transition-state theory on optB88-vdW//r2SCAN+rVV10 predicts that the reaction Mo(CO)6 → Mo(CO)5* + CO at a full inhibitor layer of butyltrihydroxysilane (bound by Si(nBu)(OH)3 + H* → SiC4H11O2* + H2O; 2.8 per nm²), less one molecule per cell, on amorphous SiO2 with 4.1 OH per nm² (1.45 nm² cell, gas at 10 Pa) (remark: not checked against measurements; an unconfirmed saddle; one patch of a glass that a learned potential made; the slab has a lower form; with estimated vibrations) has a log10 k_fwd (k_fwd in s⁻¹, adsorbed reactant) at 250 °C of -0.6.